DFT results

compound  case  method  remark  result
bare C54-phase TiSi2(001)  C atom (in C8H21N2Si; bonded to N and 3 C; one of 2 alike) of reacted SiH2(NHtBu)2 (split into C8H21N2Si (on Si and Ti) and H (on Si)), surface coverage 0.64 nm⁻²  PBEsol ΔSCF on r²SCAN+rVV10 geometries  its lab check passed, but had no case like this; the thin slab distorts; the surface is metastable, as it has a lower form; other products may be lower; the hole is probably overscreened in this small cell  core-level C 1s binding energy (from the Fermi level, calibrated to one measured line) 286.85 eV
unpassivated silicon (100) in the p(2×2) tilted-dimer structure  C atom (bonded to H and 2 C) of intact adsorbed acetylacetone (enol), surface coverage 0.85 nm⁻²  PBEsol ΔSCF on r²SCAN+rVV10 geometries  at best metastable, as a reacted form is lower  core-level C 1s binding energy (from the vacuum level of the adsorbate-free surface, calibrated to one measured line) 289.07 eV
amorphous HfO2 surface at a coverage of 6.7 OH per nm²  C atom (bonded to H and 2 C; one of 5 alike) of intact adsorbed aniline, surface coverage 0.84 nm⁻²  PBEsol ΔSCF on r²SCAN+rVV10 geometries  its lab check passed, but had no case like this; one small patch, and a learned potential made the glass  core-level C 1s binding energy (from the vacuum level of the adsorbate-free surface, calibrated to one measured line) 289.46 eV
clean W(110) surface  C atom (in C3H9Si; bonded to 3 H and Si) of reacted SiHMe3 (split into C3H9Si (on W) and H (on W)), surface coverage 0.88 nm⁻²  PBEsol ΔSCF on r²SCAN+rVV10 geometries  its lab check passed, but had no case like this; other products may be lower  core-level C 1s binding energy (from the Fermi level, calibrated to one measured line) 283.82 eV